First-principles data

LuBiTe3 (R3m)
functional: r2SCAN+D4
computed energy band gap: 1.32 eV

Fe7As (I4/mmm)
functional: r²SCAN
computed energy band gap: 0.00 eV

TlCa2LuO5 (Cmc21)
functional: HSE
computed energy band gap: 3.11 eV

Ba3In2S5Cl2 (Imm2)
functional: HSE
computed energy band gap: 2.56 eV